Computed values

polar orthorhombic (Pca21) HfO2 with Sc on 6.25% of the cation sites and compensating vacancies on 1.56% of the O sites, (111) film at -1% biaxial strain, one quasi-random Hf30Sc2O63 cell, uniform polarization reversal through the tetragonal structure by HSE06 on r²SCAN+rVV10 geometries -> calculated band gap (at the transition state) 5.62 eV
perovskite KTaO3:Na (2 Na_K per 8 f.u.), one quasi-random cell, stress-free, space group P4/mmm by HSE06 on r²SCAN+rVV10 geometries (remark: not checked against measurements; its symmetry isn't settled) -> calculated band gap 3.63 eV
antipolar orthorhombic (Pbca) ZrO2 doped with 12.5 cat.% La, charge-compensated by oxygen vacancies on 3.12% of the O sites, clamped to the polar phase's (001) plane at -2% biaxial strain, in its own lowest orientation, one quasi-random Zr28La4O62 cell by HSE06 on r²SCAN+rVV10 geometries (remark: not checked against measurements) -> calculated band gap (counting any defect levels) 5.09 eV
polar Pca2₁ phase of Hf0.5Zr0.5O2 with 3.12 cat.% Ba and compensating vacancies on 1.56% of O sites, (111) film at -2% biaxial strain, one quasi-random Zr16Hf15BaO63 cell by DFT-LDA (remark: not checked against measurements) -> calculated band gap (counting any defect levels) 3.78 eV
antipolar orthorhombic (Pbca) HfO2 with Se on 1.56% of the anion sites, stress-free, Hf32O63Se cell by r2SCAN meta-GGA (remark: not checked against measurements) -> calculated band gap (counting any defect levels) 3.56 eV
antipolar orthorhombic (Pbca) ZrO2 with N on 1.56% of the anion sites and H on 1.56% of the anion sites, stress-free, Zr32O62NH cell by HSE06 on r²SCAN+rVV10 geometries (remark: not checked against measurements) -> calculated band gap (counting any defect levels) 4.85 eV
perovskite BaTiO3:Ca,Hf (4 Ca_Ba + 4 Hf_Ti per 8 f.u.), one quasi-random cell, stress-free, space group P1 by HSE06 on r²SCAN+rVV10 geometries (remark: not checked against measurements) -> calculated band gap 4.14 eV
aluminum-doped tetragonal Hf0.75Zr0.25O2 (space group P42/nmc) with Al on 6.25% of its cation sites and compensating vacancies on 1.56% of its O sites, stress-free, one quasi-random Hf23Zr7Al2O63 cell by DFT (PBEsol) (remark: not checked against measurements; the tetragonal cell is distorted, and is tetragonal only on average) -> calculated band gap (counting any defect levels) 4.10 eV
wurtzite ZnS containing 4.17 at.% magnesium relative to total cations, stress-free, one quasi-random Zn46Mg2S48 cell, uniform polarization reversal through the layered hexagonal structure by HSE06 on r²SCAN+rVV10 geometries -> calculated band gap (at the transition state) 2.63 eV
polar Pca2₁ phase of Hf0.5Zr0.5O2 with 12.5 cat.% La and compensating vacancies on 3.12% of O sites, clamped to the polar phase's (001) plane at +2% biaxial strain, in its own lowest orientation, one quasi-random Hf14Zr14La4O62 cell by r²SCAN+rVV10 (remark: not checked against measurements; the best-oriented polar phase is strongly distorted) -> calculated band gap (counting any defect levels) 4.19 eV
polar orthorhombic (Pca21) ZrO2 with La on 3.12% of the cation sites and Cl on 1.56% of the anion sites, stress-free, one quasi-random Zr31LaO63Cl cell, lowest unconstrained path found for polarization reversal in 32 formula units by HSE06 on r²SCAN+rVV10 geometries (remark: the saddle is unconfirmed) -> calculated band gap (at the transition state) 5.59 eV
HfO2:La,H (Pbcn, La cation fraction 3.12%, H anion fraction 1.56%), stress-free, one quasi-random Hf31LaO63H cell by HSE06 on r²SCAN+rVV10 geometries (remark: not checked against measurements) -> calculated band gap (counting any defect levels) 6.33 eV
Ca-Si co-doped wurtzite AlN with 16.7% Ca and 16.7% Si on the cation sites, (0001) film at -2% biaxial strain, one quasi-random Al32Ca8Si8N48 cell, lowest unconstrained path found for polarization reversal in 48 formula units by HSE06 on r²SCAN+rVV10 geometries -> calculated band gap (at the transition state) 3.54 eV
polar o-ZrO2 (Pca21) with 12.5% Al on the cation sublattice in adjacent-site clusters and 3.12% compensating vacancies on the O sublattice, stress-free, Zr28Al4O62 cell by r2SCAN meta-GGA (remark: not checked against measurements) -> calculated band gap (counting any defect levels) 4.01 eV
polar Pca2₁ phase of Hf0.75Zr0.25O2 with 3.12 cat.% Mg and compensating vacancies on 1.56% of O sites, stress-free, one quasi-random Hf23Zr8MgO63 cell, uniform polarization reversal through the tetragonal structure by HSE06 on r²SCAN+rVV10 geometries -> calculated band gap (at the transition state) 5.64 eV
(Mg, Hf) co-doped layered hexagonal AlN with 8.33% Mg and 8.33% Hf on the cation sites, layers held flat, clamped to the wurtzite phase's (0001) plane at +1% biaxial strain, one quasi-random Al40Mg4Hf4N48 cell by DFT-LDA (remark: the same calculation in HSE06 missed its lab check) -> calculated band gap (counting any defect levels) 1.85 eV